With HSE06, we obtain for the (10-10) surface of Y3Cu2In3 (P-62m) (19.4 Å film) a theoretical band-gap energy of 0.0 eV.
With r2SCAN, we obtain for the point defect Zn_Ag in AgRaSF (P4/nmm) (1 in 8) a length of lattice vector a of 4.349 Å, a unit-cell parameter c of 9.584 Å, a mean dopant-site bond length (CN = 4) of 2.441 Å and a volume change per atom of 1.103 %.
With r2SCAN+D3(BJ)-ATM, we obtain for Cl substituting for S in AgInGeS4 (I-4) (1 in 20) a total magnetization of the cell of 1 μB and a largest atomic spin magnetic moment of 0.233 μB.
Calculations on the point defect N_S (site 6 of 10) in Sn2Ti2ZrS10 (P3m1) (1 in 30) with r2SCAN+rVV10 yield a total magnetization of the cell of 1 μB and a largest atomic spin magnetic moment of 0.729 μB.
Calculations on Ta2MoFe (Fm-3m) with PBEsol yield a minimum optical phonon frequency ω_min at the Γ point (imaginary modes negative) of 160.7 cm⁻¹.
With PET-MAD-S 1.6 (machine-learned potential), we obtain for Pd3PtTe5Se3 (P1) (remark: doubtful: it includes the strain energy of another functional's geometry) a formation energy of -0.4 eV/atom.
With r2SCAN, we obtain for the point defect In_V (4-fold site) in VSc2O5 (I-4) (1 in 5) a substitution energy E_sub of 3.4 eV.
Calculations on the (11-20) face of CdBaOPo (P63mc) (8.9 Å film) with r2SCAN+D4 yield an EA of 2.6 eV.
With PBEsol, we obtain for the point defect Au_Cu in AlCuNiZr (F-43m) (1 in 8) a N(E) within ~0.4 eV of E_F of 0.476 states/eV per atom.
Calculations on the (001) face of Cu8Pt (I4/mmm) (5.4 Å film) with PBEsol (remark: doubtful) yield a work function Φ of 4.8 eV.
Calculations on BiPd8P3 (Cm) with r2SCAN (remark: doubtful: the cell and its end members may not have kept one structure) yield an enthalpy of mixing ΔH_mix from the Cmc21 end members Pd2P and Pd2Bi of -25.04 meV/atom.
With BEEF-vdW, we obtain for Zr4IrRhCo2 (Amm2) a mean atomic volume of 18 Å³/atom.
Calculations on the point defect F_P (5-fold site) in MoP2 (Cmc21) (1 in 24) with HSE06 (remark: doubtful: it includes the strain energy of another functional's geometry) yield a substitution energy E_sub of 1.7 eV.
Calculations on Al7La6 (R-3m) with PBEsol (remark: without LO-TO splitting) yield a highest Γ-point phonon frequency of 293 cm⁻¹.
With r2SCAN+SOC, we obtain for the (100) surface of Y2Pt2In (P4/mbm) (3.8 Å film) (remark: doubtful) a N(E) within ~0.2 eV of E_F of 0.888 states/eV per atom.
With PET-OMat-S (machine-learned potential), we obtain for the point defect Cd_Al in Al2Sr3As4 (C2/c) (1 in 8) a substitution energy E_sub of 1.0 eV.
With LDA, we obtain for Al3Fe2 (I4/mmm) a net magnetic moment μ of 0.0 μ_B/atom.
With PBEsol, we obtain for the (010) face of BiAgBaS3 (P21/m) (8.2 Å film) an IP of 4.8 eV.
Calculations on MgSbSe2I (C2/m) with PET-OMat-S (machine-learned potential) yield a Hill-averaged shear modulus G_H of 14.50 GPa, a Young's modulus (Voigt–Reuss–Hill average) of 35.98 GPa, a ν_H of 0.241, a polycrystalline longitudinal sound velocity of 2.925 km/s, a speed of sound (shear waves, polycrystal) of 1.709 km/s and a θ_D from elastic constants of 184.0 K.
Calculations on Cu2CaSi (P63/mmc) with r2SCAN yield a formation energy of -0.3 eV/atom.
Calculations on the point defect Al_In (q = 0) (site 3 of 4) in ordered In0.625Al0.375As (P222) (32-atom cell) with GW (G0W0@PBE) yield a theoretical largest spacing between adjacent energy levels near the Fermi level of 1.134 eV and a theoretical occupied-unoccupied gap of 1.134 eV.
Calculations on the (100) face of In3Ag8 (C2/m) (13.5 Å film) with PBEsol yield a N(E) within ~0.2 eV of E_F of 0.339 states/eV per atom.
With r2SCAN, we obtain for the (010) face of RuSbAs (P21/c) (9.6 Å film) a work function Φ of 4.9 eV.
Calculations on the (010) face of TmNaS2O8 (P21/m) (6.9 Å film) with r2SCAN (remark: doubtful: it includes the strain energy of another functional's geometry) yield a surface energy per unit area of 0.4 J/m^2.